PET-OMat-S (machine-learned potential) run on ZrTi2N3 [P-3m1], at 7.5 GPa (remark: without LO-TO splitting) finished: highest optical phonon frequency at Γ = 581 1/cm
vdW-DF-cx run on FeSi-type ruthenium monosilicide [No. 198] finished: cell volume per atom = 13 Å3/atom